surface reaction CH$_3$C(O)CHC(CH$_2$)O(ads) → CH$_3$CCHC(CH$_2$)O(ads) + O(ads) on ScSi(010) with mixed Sc/Si termination (c < a < b)
functional: harmonic transition-state theory on rev-vdW-DF2
remark: this method missed its lab check on barriers; the program warned about an electronic state; the surface itself rearranges
base-10 logarithm of the forward reaction rate constant in s⁻¹ at 200 °C: -1.1
base-10 logarithm of the forward reaction rate constant in s⁻¹ at 300 °C: 1.3
base-10 logarithm of the forward reaction rate constant in s⁻¹ at 400 °C: 2.9
log10 of the reverse rate coefficient in s⁻¹ per surface site at 300 °C, for unit coverages of the reacting species: 1.1